Computed values

When one Kr atom in amorphous-phase LaAlO$_{3}$ (lowest-energy solute site in one amorphous cell, centred 2.11 Å from the nearest atom of the solute-free host, minimum solute–host separation r(Kr–O) = 2.89 Å) is calculated with PBE0-D3(BJ) on r2SCAN+rVV10 geometries (remark: not checked against measurements; a learned potential made the glass; bonds of the glass change; counted from a lower form of the glass), the ΔE$_{sol}$ (free gas → dissolved state, negative if exothermic) is 0.82 eV.
We ran ωB97M-V/SMD//B3LYP-D4 on the second transition state in the aqueous cleavage of the Ga-O bond of Ga(OH)2(H2O)-OSi(OH)3 (a cluster model of a silicate of Ga) by F⁻ (3 further explicit waters, etchant at 1 mol/L, a path on which the metal first binds the new group; at this point: Ga-O breaks and 2 H transfers) and found that its Ga–O(leaving group) Wiberg bond index is 0.31, its IAO partial charge of the central Ga is 1.35 e and its partial charge on the leaving oxygen from intrinsic atomic orbital analysis is -0.93 e.
When Al on Si's site with added H near the interface of nitrided SiO2 on the polar faces of 4H-SiC (interface 1 of nitrided SiO$_{2}$ on Si-face 4H-SiC (0001), 0.5 Å into the 4H-SiC) is calculated with HSE06 (remark: one site in one model), the total spin moment in charge state -2 is 0.00 μ_B.
We ran r2SCAN on r2SCAN+rVV10 geometries on an N atom (in C10H31N5Ta; bonded to H, 2 C and Ta) of reacted Ta(NMe2)5 (turned into C10H31N5Ta (with H from the slab, on O)) on anatase TiO$_{2}$(001) hydroxylated to 4.7 terminal OH groups/nm² (at a coverage of 0.78/nm²) (remark: the real surface's full reconstruction is left out; other products may be lower) and found that its ground-state Bader charge of N is -1.19 e, its Bader charge on core-ionised N, counting the hole's positive charge is -1.20 e and its extra electrons in the adsorbate's Bader volumes with the core hole relative to the ground state (overestimate of charge transfer) is 0.08.